Simulation summary

Compound & Case & Theory & Remark & Result \\
\hline
3C-SiC (F-43m) containing 3.0×10²¹ cm⁻³ of substitutional N_Si (6.25% of the Si sublattice) & neutral dopants in a periodic supercell, lattice constants fixed at the undoped r2SCAN values, 3m site symmetry, without SOC & HSE06 on r2SCAN geometries & not checked against measurements; one dopant per cell can't show mixed charge states & number of free carriers per dopant atom in the host bands 0.00 \\
3C-SiC (F-43m) containing 1.8×10²¹ cm⁻³ of substitutional Sn_Si (3.7% of the Si sublattice) & without spin-orbit coupling, periodic arrangement of neutral dopant atoms, undoped bulk r2SCAN cell dimensions & TASK on r2SCAN geometries & not checked against measurements & number of free carriers per dopant atom in the host bands 0.00 \\
7.6×10²⁰ cm⁻³ Ge-doped SiC (polytype 3C, F-43m, Si-site dopant fraction 1.56%) & without spin-orbit coupling, periodic arrangement of neutral dopant atoms, undoped bulk r2SCAN cell dimensions & TASK on r2SCAN geometries & not checked against measurements & number of free carriers per dopant atom in the host bands 0.00 \\
carbon-doped SiGe (F-43m) with a dopant concentration of 8.7×10²⁰ atoms/cm³ (3.7% of the germanium replaced) & non-SOC calculation, ordered alloy host at its undoped r2SCAN lattice constants, periodic neutral impurity array & HSE06 on r2SCAN geometries & not checked against measurements & number of free carriers per dopant atom in the host bands 0.00; theoretical host bandgap before doping 1.100 eV \\
3C-SiC (F-43m) with Sn on 6.25% of the Si sites (3.0×10²¹ cm⁻³) & periodic array of neutral dopants, at the undoped r2SCAN lattice, no spin-orbit coupling & LAK on r2SCAN geometries & not checked against measurements & number of free carriers per dopant atom in the host bands 0.00 \\
InGaZnO4 (R3m) containing 1.4×10²¹ cm⁻³ of Sb_Ga defects (11.1% of Ga sites) & periodically doped crystal, Ga and Zn segregated by layer, neutral dopants, cell held at the pristine r2SCAN size and shape, no spin-orbit interaction & LAK on r2SCAN geometries & not checked against measurements; one dopant per cell can't show mixed charge states & number of free carriers per dopant atom in the host bands 0.00 \\
P6₃mc phase of ZnO with 2.08% of its zinc atoms replaced by tin (8.8×10²⁰ cm⁻³) & without spin-orbit coupling, periodic arrangement of neutral dopant atoms, undoped bulk r2SCAN cell dimensions & DFT (r2SCAN) & not checked against measurements; one dopant per cell can't show mixed charge states & number of free carriers per dopant atom in the host bands 0.00 \\
Ge (Fd-3m) with Si on 3.12% of the Ge sites (1.4×10²¹ cm⁻³) & periodic array of neutral dopants, at the undoped r2SCAN lattice, no spin-orbit coupling, conduction band edge taken at L & TASK on r2SCAN geometries & not checked against measurements & number of free carriers per dopant atom in the host bands 0.00 \\
InGaZnO4 (R3m) with Y on 6.25% of the Ga sites (7.7×10²⁰ cm⁻³) & crystal with Ga and Zn in separate layers, periodic array of neutral dopants, at the undoped r2SCAN lattice, no spin-orbit coupling & TASK on r2SCAN geometries & not checked against measurements & number of free carriers per dopant atom in the host bands 0.00 \\
Ge (Fd-3m) with Pb on 1.56% of the Ge sites (6.8×10²⁰ cm⁻³) & periodic array of neutral dopants, at the undoped r2SCAN lattice, no spin-orbit coupling, conduction band edge taken at L & DFT (r2SCAN) & not checked against measurements & number of free carriers per dopant atom in the host bands 0.00 \\
β-Ga2O3 (C2/m) with B on 4.17% of the Ga sites (1.6×10²¹ cm⁻³) & periodic array of neutral dopants, site beside 4 O, at the undoped r2SCAN lattice, site symmetry m, no spin-orbit coupling & LAK on r2SCAN geometries & not checked against measurements; another form is close in energy, and other methods may prefer it & number of free carriers per dopant atom in the host bands 0.00 \\
InGaZnO4 (R3m) containing 3.1×10²¹ cm⁻³ of Al_In defects (25% of In sites) & periodically doped crystal, Ga and Zn segregated by layer, neutral dopants, cell held at the pristine r2SCAN size and shape, no spin-orbit interaction & DFT (r2SCAN) & not checked against measurements & number of free carriers per dopant atom in the host bands 0.00 \\
7.6×10²⁰ cm⁻³ In-doped SiC (polytype 3C, F-43m, C-site dopant fraction 1.56%) & without spin-orbit coupling, periodic arrangement of neutral dopant atoms, undoped bulk r2SCAN cell dimensions & LAK on r2SCAN geometries & not checked against measurements; one dopant per cell can't show mixed charge states & number of free carriers per dopant atom in the host bands 0.00 \\
InGaZnO4 (R3m) with B on 25% of the Ga sites (3.1×10²¹ cm⁻³) & crystal with Ga and Zn in separate layers, periodic array of neutral dopants, at the undoped r2SCAN lattice, site symmetry 3m, no spin-orbit coupling & DFT (r2SCAN) & not checked against measurements & number of free carriers per dopant atom in the host bands 0.00 \\
4H polytype of SiC (P6₃mc) with gallium substituted for 2.78% of its carbon atoms (1.3×10²¹ dopants per cm³) & periodically repeated neutral dopants, h site coordinated by 4 Si, r2SCAN lattice constants of the pristine host, site symmetry 3m, no SOC & TASK on r2SCAN geometries & not checked against measurements; another form is close in energy, and other methods may prefer it; one dopant per cell can't show mixed charge states & number of free carriers per dopant atom in the host bands 0.00 \\
aluminum-doped In2O3 (Ia-3) containing 9.5×10²⁰ cm⁻³ of substitutional Al_In (3.12% of that sublattice) & ordered neutral dopants, site CN = 6 (O neighbors), undoped-host lattice (r2SCAN), site sym. -3, w/o SOC & LAK on r2SCAN geometries & not checked against measurements; another form is close in energy, and other methods may prefer it & number of free carriers per dopant atom in the host bands 0.00 \\
carbon-doped InP (F-43m) with a dopant concentration of 7.3×10²⁰ atoms/cm³ (3.7% of the indium replaced) & periodic array of neutral dopants, at the undoped r2SCAN+rVV10 lattice, site symmetry 3m, no spin-orbit coupling & DFT (r2SCAN) & not checked against measurements; another form is close in energy, and other methods may prefer it; one dopant per cell can't show mixed charge states & number of free carriers per dopant atom in the host bands 0.00 \\
4.5×10²⁰ cm⁻³ Ge-doped SiC (polytype 3C, F-43m, Si-site dopant fraction 0.926%) & without spin-orbit coupling, periodic arrangement of neutral dopant atoms, undoped bulk r2SCAN cell dimensions & DFT (r2SCAN) & not checked against measurements & number of free carriers per dopant atom in the host bands 0.00 \\
heavily doped Ge (Fd-3m) with Si substituting for 0.781% of the host atoms (3.4×10²⁰ cm⁻³) & neutral dopants in a periodic supercell, undoped r2SCAN lattice parameters, without SOC, CBM taken at L & TASK on r2SCAN geometries & not checked against measurements & number of free carriers per dopant atom in the host bands 0.00 \\
SiGe (F-43m) with Sn on 1.56% of the Ge sites (3.7×10²⁰ cm⁻³) & ordered alloy, periodic array of neutral dopants, at the undoped r2SCAN lattice, no spin-orbit coupling & LAK on r2SCAN geometries & not checked against measurements & number of free carriers per dopant atom in the host bands 0.00 \\
1.5×10²¹ cm⁻³ Sn-doped Si3Ge (P-4m2 host, Si-site dopant fraction 4.17%) & ordered alloy, periodic array of neutral dopants, site beside 2 Si and 2 Ge, at the undoped r2SCAN lattice, site symmetry mm2, no spin-orbit coupling & LAK on r2SCAN geometries & not checked against measurements; another form is close in energy, and other methods may prefer it & number of free carriers per dopant atom in the host bands 0.00 \\
SnO2:Mo (P42/mnm, 3.12% of Sn sites, [Mo] = 8.6×10²⁰ cm⁻³) & without spin-orbit coupling, periodic arrangement of neutral dopant atoms, undoped bulk r2SCAN cell dimensions & TASK on r2SCAN geometries & not checked against measurements; one dopant per cell can't show mixed charge states & number of free carriers per dopant atom in the host bands 0.00 \\
Ge-doped Si (Fd-3m, 3.12 at.% substitutional Ge, 1.5×10²¹ cm⁻³) & without spin-orbit coupling, periodic arrangement of neutral dopant atoms, undoped bulk r2SCAN cell dimensions & DFT (r2SCAN) & not checked against measurements & number of free carriers per dopant atom in the host bands 0.00 \\
nitrogen-doped SiGe (F-43m) with a dopant concentration of 3.7×10²⁰ atoms/cm³ (1.56% of the silicon replaced) & non-SOC calculation, ordered alloy host at its undoped r2SCAN lattice constants, periodic neutral impurity array & LAK on r2SCAN geometries & not checked against measurements; one dopant per cell can't show mixed charge states & number of free carriers per dopant atom in the host bands 0.00 \\
4H polytype of SiC (P6₃mc) with tellurium substituted for 2.08% of its carbon atoms (1.0×10²¹ dopants per cm³) & periodic array of neutral dopants, site beside 4 Si (hexagonal), at the undoped r2SCAN lattice, site symmetry m, no spin-orbit coupling & DFT (r2SCAN) & not checked against measurements; another form is close in energy, and other methods may prefer it; one dopant per cell can't show mixed charge states & number of free carriers per dopant atom in the host bands 0.00 \\
Si3Ge (space group P-4m2) in which C replaces 3.12% of the Ge atoms (3.8×10²⁰ cm⁻³) & non-SOC calculation, ordered alloy host at its undoped r2SCAN lattice constants, periodic neutral impurity array & LAK on r2SCAN geometries & not checked against measurements & number of free carriers per dopant atom in the host bands 0.00 \\
crystalline InAs (F-43m) containing 6.25 Tl_In impurities per hundred In sites (1.1×10²¹ cm⁻³) & ordered doping with neutral centers, lattice parameters constrained to undoped r2SCAN+rVV10 values, excluding spin-orbit coupling & TASK on r2SCAN geometries & not checked against measurements & number of free carriers per dopant atom in the host bands 0.00 \\
InGaZnO4 (R3m) containing 3.1×10²¹ cm⁻³ of S_O defects (6.25% of O sites) & crystal with Ga and Zn in separate layers, periodic array of neutral dopants, site beside 1 Ga and 3 Zn, at the undoped r2SCAN lattice, site symmetry 3m, no spin-orbit coupling & DFT (r2SCAN) & not checked against measurements; another form is close in energy, and other methods may prefer it & number of free carriers per dopant atom in the host bands 0.00 \\
7.6×10²⁰ cm⁻³ Sn-doped SiC (polytype 3C, F-43m, C-site dopant fraction 1.56%) & without spin-orbit coupling, periodic arrangement of neutral dopant atoms, undoped bulk r2SCAN cell dimensions & DFT (r2SCAN) & not checked against measurements & number of free carriers per dopant atom in the host bands 0.00 \\
4H-SiC (P63mc) with Ga on 1.56% of the C sites (7.6×10²⁰ cm⁻³) & periodic array of neutral dopants, site beside 4 Si (hexagonal), at the undoped r2SCAN lattice, site symmetry 3m, no spin-orbit coupling & DFT (r2SCAN) & not checked against measurements; another form is close in energy, and other methods may prefer it; one dopant per cell can't show mixed charge states & number of free carriers per dopant atom in the host bands 0.00 \\
4H-SiC (P63mc) with Te on 2.08% of the Si sites (1.0×10²¹ cm⁻³) & periodic array of neutral dopants, site beside 4 C (hexagonal), at the undoped r2SCAN lattice, site symmetry 3m, no spin-orbit coupling & LAK on r2SCAN geometries & not checked against measurements; another form is close in energy, and other methods may prefer it; one dopant per cell can't show mixed charge states & number of free carriers per dopant atom in the host bands 0.00 \\
4H polytype of SiC (P6₃mc) with indium substituted for 6.25% of its carbon atoms (3.0×10²¹ dopants per cm³) & periodically repeated neutral dopants, h site coordinated by 4 Si, r2SCAN lattice constants of the pristine host, site symmetry 3m, no SOC & DFT (r2SCAN) & not checked against measurements; another form is close in energy, and other methods may prefer it; one dopant per cell can't show mixed charge states & number of free carriers per dopant atom in the host bands 0.00 \\